DFT results

W3Ta (#225)
functional: PBEsol + SOC
(1/ρ)(dρ/dT) at room temperature: 0.37 % per K
volume resistivity at 77 K: 0.65 μΩ cm
ρ_wire (8 nm, 300 K, best of three axes): 20 μΩ cm
current-weighted MFP at room temperature: 23 nm
Drude relaxation time at room temperature: 22 fs
electronic contribution to the thermal conductivity at room temperature (Wiedemann–Franz law): 150 W/m-K

ZnAuCuNi (#47)
functional: r2SCAN
(1/ρ)(dρ/dT) at room temperature: 0.35 % per K
volume resistivity at 77 K: 0.95 μΩ cm
ρ_wire (8 nm, 300 K, best of three axes): 17 μΩ cm
current-weighted MFP at room temperature: 26 nm
Drude relaxation time at room temperature: 30 fs
electronic contribution to the thermal conductivity at room temperature (Wiedemann–Franz law): 140 W/m-K

Pt2Nb (#71)
functional: PBEsol + SOC
(1/ρ)(dρ/dT) at room temperature: 0.36 % per K
volume resistivity at 77 K: 2.1 μΩ cm
ρ_wire (8 nm, 300 K, best of three axes): 12 μΩ cm
current-weighted MFP at room temperature: 7.9 nm
Drude relaxation time at room temperature: 10 fs
electronic contribution to the thermal conductivity at room temperature (Wiedemann–Franz law): 55 W/m-K

CuZrGeAs (#129)
functional: r2SCAN
(1/ρ)(dρ/dT) at room temperature: 0.38 % per K
volume resistivity at 77 K: 2.1 μΩ cm
ρ_wire (8 nm, 300 K, best of three axes): 55 μΩ cm
current-weighted MFP at room temperature: 22 nm
Drude relaxation time at room temperature: 29 fs
electronic contribution to the thermal conductivity at room temperature (Wiedemann–Franz law): 42 W/m-K